DFT results

Q: What does HISS give for a Si dangling bond (backed by one Ge, one O and one Si) with Sb in place of the Si near the interface of HfO2/SiO2 on Si0.5Ge0.5(001) strained to Si (0.6 Å into the Si0.5Ge0.5 from interface 1, the upper (001) face of Si0.5Ge0.5 against SiO2) (remark: one site in one model; shallow levels aren't counted)?
A: The stable charge state q for EF anywhere in the Si0.5Ge0.5 band gap is 0.00 e.

Task: estimate the r2SCAN result for a Ge dangling bond (backed by two Si and one Ge) with added F near the interface of SiO2 on relaxed Si0.5Ge0.5(001) (1.4 Å into the Si0.5Ge0.5 from interface 1) (remark: one site in one model; shallow levels aren't counted; a lower structure may be missing).
Answer: stable charge state q for EF anywhere in the Si0.5Ge0.5 band gap 0.00 e